DFT results

gaseous VCl3I, name: trichloroiodovanadium | ωB97X-D3(BJ) | ZPVE 0.141 eV | lowest harmonic vibrational frequency 70 cm^-1 | largest harmonic wavenumber 528 cm^-1
ordered Ge0.25Si0.75 (P-4m2, No. 115), gadolinium incorporated on the germanium sublattice, ordered structure, atoms exchanged with the bulk elements | HSE (remark: the guest's 4f shell is frozen; not checked against measurements) | defect formation energy with E$_F$ halfway between the VBM and CBM 2.40 eV | thermodynamically stable charge state at E$_F$ = E$_{VBM}$ + E$_g$/2 -1 e | formation energy at the VBM for charge state +1 2.28 eV | formation energy at the VBM for charge state 0 2.43 eV | formation energy at the VBM for charge state -1 2.86 eV
gas-phase reaction TaBr5 + NH3 → TaBr4(NH2) + HBr | r2SCAN-D4//PBE0-D3(BJ) (remark: not checked against measurements; the barrier from the reactants' complex may be much higher) | single-step enthalpy of the transition state relative to separated reactants at 298 K 21.5 kJ/mol
α-quartz silica (P3$_2$21), point defect Hf$_\text{Si}$ | DD-RSH-CAM | Hf–O nearest-neighbour bond length for charge +2 1.86 Å | displacement of Hf from the lattice site in charge state +2 1.66 Å | Hf–O nearest-neighbour bond length for charge +1 1.87 Å | displacement of Hf from the lattice site in charge state +1 1.39 Å | Hf–O nearest-neighbour bond length for charge 0 1.90 Å | displacement of Hf from the lattice site in charge state 0 0.17 Å
beta-silicon nitride, O$_\text{i}$–H$_\text{i}$ pair, net spin 1 μB at charge -2 and 0 μB at charge -3, in a metastable form at charge -2 | r²SCAN (remark: one charge is never the lowest (negative U); the pair isn't bound at some charges; such values missed their lab check) | 0 K emission peak width (FWHM) for capture of a CBM electron by the -2 charge state 0.81 eV
an isolated pair of neutral B and Cd atoms, lowest electronic state found, relative to the separate atoms | scalar-relativistic MP2 (remark: not checked against measurements) | pair potential V(r) at r = 0.125 Å 10926.8 eV | pair potential V(r) at r = 0.15 Å 7947.2 eV | pair potential V(r) at r = 0.2 Å 4706.0 eV | pair potential V(r) at r = 0.25 Å 2977.2 eV | pair potential V(r) at r = 0.3 Å 1955.9 eV | pair potential V(r) at r = 0.35 Å 1335.4 eV
iron (Im-3m), mode I cleavage on (100), cut between atomic planes 1.39 Å apart | GGA-PBEsol | broken-bond density 77.2 per nm² | longitudinal modulus along the plane normal 329 GPa
RuO4 adsorbed on fluorinated α-Al2O3(0001), with 15.3 bridging F per nm², coverage 0.73 per nm², intact | r2SCAN+rVV10 (remark: not checked against measurements) | adsorption energy, negative when adsorption is favourable -0.32 eV
amorphous Si$_{52}$N$_{56}$H$_{16}$ (a model of Si-rich SiN:H at 13 at.% H concentration), reaction Si-H + HF → Si-F + H2 of one molecule with one Si-H bond, at one 1.48 Å bond picked as typical, with the attacked Si bonded to 1 H and 3 N, and the leaving H to 1 Si | rev-vdW-DF2 on r2SCAN+rVV10 geometries (remark: barely checked against measurements; the glass is a bond-switching model; probably about 0.2 eV too low, to judge by coupled cluster on molecules) | energy of the transition state with respect to the separated reactants (free molecule and glass) 1.18 eV | activation barrier ΔE‡ referenced to the molecule's most stable precursor state at the bond 1.59 eV
the reaction SiH2Br2* → SiHBr2* + H* on Mo(111) | r2SCAN+rVV10//rev-vdW-DF2 (remark: not checked against measurements) | surface reaction energy ΔE, each adsorbate in its own cell -2.52 eV
boron nitride (F-43m), lithium interstitial migration, path: the lowest for long-range travel, charge +1 | r²SCAN (remark: not checked against measurements) | diffusion barrier at -1.5% volume change under isotropic (hydrostatic) strain 1.824 eV | diffusion barrier at +1.5% volume change under isotropic (hydrostatic) strain 1.746 eV | migration energy at -2% biaxial strain in the (001) plane for the most favorable orientation 1.861 eV | migration energy at +2% biaxial strain in the (001) plane for the most favorable orientation 1.698 eV | lowest migration barrier over all orientations with uniaxial stress along [110] giving -1% strain 1.748 eV | lowest migration barrier over all orientations with uniaxial stress along [110] giving +1% strain 1.709 eV
amorphous HfO$_2$ surface with an OH density of 6.7 nm⁻², reaction O-[C3H9Si]* + Hf(OtBu)4 → O-Hf(OtBu)3* + [C3H9Si]OtBu (Hf(OtBu)4 = tetrakis(tert-butoxo)hafnium) at a full inhibitor layer of (dimethylamino)trimethylsilane (bound by SiMe3(NMe2) + H* → SiC3H9* + C2H7N; 2.5 per nm²), less one molecule per cell,, 1.19 nm² cell | r2SCAN+rVV10 (remark: an unconfirmed saddle; one patch of a glass that a learned potential made) | transition-state Bader charge of the reacting Si atom 2.98 e | transition-state Bader charge of the reacting Hf atom 2.67 e
dissociative attachment of a free electron to PtS$_2$ (gas phase, products PtS⁻ and S) | CCSD(T)//ωB97X-D3(BJ) (remark: not checked against measurements) | thermodynamic threshold energy at 0 K 1.27 eV
gallium arsenide (F-43m), in shear on (001) along [100], other stresses relaxed | r²SCAN | shear force per unit deformed area at 35% shear strain 11.2 GPa
O interstitial at the (101) twin boundary of MnP-type NiSi, 0.99 solute atoms per nm² | r²SCAN (remark: not checked against measurements; a lower structure may exist) | segregation energy from the same sort of site in bulk NiSi (negative if bound) at the most stable site -1.32 eV
gaseous GeH2(thf), name: dihydrido(tetrahydrofuran)germanium | r2SCAN-D4//ωB97X-D3(BJ) (remark: not checked against measurements) | vertical IE 7.78 eV | IE_ad 6.95 eV | EA_ad (anion is a loosely bound fragment complex) 0.76 eV | VDE of the anionic complex of weakly interacting fragments 1.55 eV